DFT (r2SCAN) run on Bi2OSe2 (space group Ibam) finished: nearest neighbours (Bi–O) = 2.36 Å, nearest neighbours (Bi–Se) = 2.76 Å
DFT (r2SCAN) run on La3Ir2Si4 (space group C2/m) finished: nearest neighbours (Ir–Si) = 2.37 Å, nearest neighbours (La–Si) = 3.04 Å